{"compound": "amorphous In-Ga-Zn oxide (In:Ga:Zn = 1:4:1)", "system": "Ga atom (neighbours O at 1.83, 1.86 and 1.96 Å; H at 2.20 Å; nearest metal Ga at 3.01 Å; 1.87 Å from the defect) with the most spin in its sphere at an O vacancy holding two H (charge +1; as H2; the missing O was bonded to 3 Ga; nearest metals Ga at 1.9 Å, Ga at 2.4 Å, Ga at 2.8 Å, Ga at 3.0 Å and Ga at 3.2 Å)", "method": "LAK on r²SCAN geometries", "remark": "a learned potential made the glass; this form is never the stable one in HSE06", "s-orbital spin population in the atom's PAW sphere [electrons]": 0.181, "spin-up minus spin-down p occupancy of the atom's PAW sphere [electrons]": 0.134, "d contribution to the atomic spin moment inside the PAW sphere [electrons]": -0.002}
{"compound": "amorphous In-Ga-Zn oxide (In:Ga:Zn = 1:2:1)", "system": "O atom (neighbours Ga at 1.89 Å (which has 4 O), In at 2.20 Å (5 O), In at 2.24 Å (5 O); 2.34 Å from the defect) at an O vacancy (charge +1; the missing O was bonded to 3 In; nearest metals In at 2.0 Å, In at 2.2 Å, In at 2.8 Å, Ga at 3.3 Å and Ga at 3.9 Å)", "method": "HSE06 on r²SCAN geometries", "remark": "a learned potential made the glass; this form is never the stable one in HSE06", "s-orbital spin population in the atom's PAW sphere [electrons]": 0.009, "spin-up minus spin-down p occupancy of the atom's PAW sphere [electrons]": 0.048}